First-principles data

The neutral $\mathrm{Sn_{La}}$ defect (next to 2 La, 2 Pd and 5 Sn) in orthorhombic La$_{4}$PdSn$_{3}$ (Pmm2) (cell size N$_{atoms}$ = 32) was studied in r²SCAN+SOC, where its electronic density of states near the Fermi level (within about 0.4 eV) equals 0.783 states/eV per atom.

Within HSE06, the $\mathrm{Ni_{Si}}$ defect in cubic Sc$_{3}$SiC (Pm$\bar{3}$m) (1 in every 7 substituted) is found to have an electronic density of states near the Fermi level (within about 0.4 eV) of 0.277 states/eV per atom.

The $\mathrm{Zn_{Ag}}$ defect (next to 12 Ag) in cubic RhAg$_{7}$ (Fm$\bar{3}$m) (doped with 3.57% zinc) was studied in r²SCAN+SOC, where its electronic density of states near the Fermi level (within about 0.4 eV) equals 0.393 states/eV per atom.

The $\mathrm{Ag_{Co}}$ defect in Heusler FeCo$_{2}$Ge (1 in every 16 substituted) was studied in r2SCAN, where its electronic density of states near the Fermi level (within about 0.4 eV) equals 0.303 states/eV per atom, its spin polarisation of the electronic states near the Fermi level equals 0.14 %, its total spin moment per cell equals 46.14 μB and its largest atomic spin magnetic moment equals 3.147 μB.

Within r²SCAN+rVV10, a neutral Sr interstitial in Sr2Mg5In3 (P-4m2) (30-atom cell) is found to have an electronic density of states near the Fermi level (within about 0.4 eV) of 0.391 states/eV per atom.

Within rSCAN, zinc-blende FeN is found to have an electronic density of states near the Fermi level (within about 0.4 eV) of 0.619 states/eV per atom.

rhombohedral Sc$_{2}$BiTe (R$\bar{3}$m) was studied in SCAN, where its electronic density of states near the Fermi level (within about 0.4 eV) equals 0.572 states/eV per atom.

The neutral $\mathrm{Vac_{Ni}}$ defect in rhombohedral Li$_{2}$NiO$_{6}$I (R3) (cell size N$_{atoms}$ = 40) was studied in r2SCAN, where its electronic density of states near the Fermi level (within about 0.4 eV) equals 0.182 states/eV per atom, its total spin moment per cell equals 0.000 μB and its largest atomic spin magnetic moment equals 0.000 μB.

Within PBEsol, a sheet of PdZrWSe6 is found to have an electronic density of states near the Fermi level (within about 0.4 eV) of 0.274 states/eV per atom.

The neutral $\mathrm{Nb_{W}}$ defect (next to 2 Nb, 2 Ta and 4 W) in monoclinic ordered Ta$_{0.6}$Nb$_{0.4}$W (P2/m) (cell size N$_{atoms}$ = 40) was studied in OFR2, where its electronic density of states near the Fermi level (within about 0.4 eV) equals 0.816 states/eV per atom.

Within r2SCAN, cubic HfPdCuIn (F$\bar{4}$3m) is found to have an electronic density of states near the Fermi level (within about 0.4 eV) of 0.369 states/eV per atom.

Within r2SCAN, the $\mathrm{Au_{W}}$ defect in δ-WC (1 in every 18 substituted) is found to have an electronic density of states near the Fermi level (within about 0.4 eV) of 0.201 states/eV per atom.

Within HSE06, the $\mathrm{Ti_{Nb}}$ defect (3-fold site) in hexagonal NbN (P$\bar{6}$2m) (1 in every 18 substituted) is found to have an electronic density of states near the Fermi level (within about 0.4 eV) of 0.075 states/eV per atom.

Within PBEsol, the $\mathrm{Na_{Ta}}$ defect in tetragonal TaPd (P4/nmm) (1 in every 16 substituted) is found to have an electronic density of states near the Fermi level (within about 0.4 eV) of 0.494 states/eV per atom.

tetragonal La$_{2}$Ir$_{3}$RhSi$_{4}$ (P$\bar{4}$m2) was studied in r2SCAN, where its electronic density of states near the Fermi level (within about 0.4 eV) equals 0.387 states/eV per atom.

Within HSE06, MgIrP (P31m) is found to have an electronic density of states near the Fermi level (within about 0.4 eV) of 0.159 states/eV per atom.

Within LDA, orthorhombic Sc$_{3}$GaO (Cmcm) is found to have an electronic density of states near the Fermi level (within about 0.4 eV) of 0.721 states/eV per atom.

Within r2SCAN, the $\mathrm{Ag_{Co}}$ defect in hexagonal CsCoCl$_{3}$ (P6$_{3}$/mmc) (1 in every 6 substituted) (remark: doubtful: the cell isn't fully relaxed) is found to have an electronic density of states near the Fermi level (within about 0.4 eV) of 0.581 states/eV per atom, a spin polarisation of the electronic states near the Fermi level of -84.24 %, a total spin moment per cell of 16.05 μB and a largest atomic spin magnetic moment of 2.686 μB.

Nb5Ru6Pd (Immm) was studied in HSE06, where its electronic density of states near the Fermi level (within about 0.4 eV) equals 0.474 states/eV per atom.

Within PBEsol, the neutral $\mathrm{Pt_{Hf}}$ defect in trigonal Hf$_{3}$Pt$_{2}$NiAl$_{3}$ (P31m) (cell size N$_{atoms}$ = 27) is found to have an electronic density of states near the Fermi level (within about 0.4 eV) of 0.474 states/eV per atom.

Within optB88-vdW, the $\mathrm{Ag_{Cu}}$ defect in orthorhombic Ti$_{6}$RhCu (Fmmm) (1 in every 4 substituted) is found to have an electronic density of states near the Fermi level (within about 0.4 eV) of 1.064 states/eV per atom.

The $\mathrm{Mo_{Fe}}$ defect in cubic NbFe$_{2}$ (Fd$\bar{3}$m) (1 in every 16 substituted) was studied in PBEsol, where its electronic density of states near the Fermi level (within about 0.4 eV) equals 1.334 states/eV per atom, its spin polarisation of the electronic states near the Fermi level equals -5.31 %, its total spin moment per cell equals 11.81 μB and its largest atomic spin magnetic moment equals 1.079 μB.

Within HSE06, Ba2LaTi2O7 (I4/mmm) is found to have an electronic density of states near the Fermi level (within about 0.4 eV) of 0.224 states/eV per atom.

The neutral $\mathrm{Vac_{Sb}}$ defect in orthorhombic Hf$_{5}$Co$_{2}$Sb (Fmmm) (cell size N$_{atoms}$ = 32) was studied in HSE06, where its electronic density of states near the Fermi level (within about 0.4 eV) equals 0.662 states/eV per atom.

Within HSE06, the $\mathrm{Ti_{Mo}}$ defect in trigonal MoN (P3m1) (1 in every 18 substituted) is found to have an electronic density of states near the Fermi level (within about 0.4 eV) of 0.424 states/eV per atom.

Within LAK, the neutral $\mathrm{Vac_{Se}}$ defect in monoclinic ZrNbSe$_{2}$Te$_{2}$ (P2/m) (cell size N$_{atoms}$ = 24) is found to have an electronic density of states near the Fermi level (within about 0.4 eV) of 0.434 states/eV per atom.

A neutral Ge vacancy (next to 4 Si) in SiGe (R3) (32-atom cell) was studied in PBEsol, where its electronic density of states near the Fermi level (within about 0.4 eV) equals 0.211 states/eV per atom.

monoclinic Sc$_{5}$GeS$_{5}$ (C2/m) was studied in HSE06, where its electronic density of states near the Fermi level (within about 0.4 eV) equals 0.183 states/eV per atom.

Within PBEsol, the $\mathrm{As_{In}}$ defect in Cu3Au-type Pt$_{3}$In (1 in every 8 substituted) is found to have an electronic density of states near the Fermi level (within about 0.4 eV) of 0.621 states/eV per atom.

Within PBEsol, a neutral Sc-on-Y antisite in YSc2Pd4In (R-3m) (32-atom cell) is found to have an electronic density of states near the Fermi level (within about 0.4 eV) of 0.596 states/eV per atom.

Within HSE12, Sc9SbGe6 (P-6) (close pair) is found to have an electronic density of states near the Fermi level (within about 0.4 eV) of 0.428 states/eV per atom.

The $\mathrm{Hf_{Nb}}$ defect in tetragonal Nb$_{2}$PdSi$_{2}$ (P4/mbm) (1 in every 12 substituted) was studied in r²SCAN+SOC, where its electronic density of states near the Fermi level (within about 0.4 eV) equals 0.509 states/eV per atom.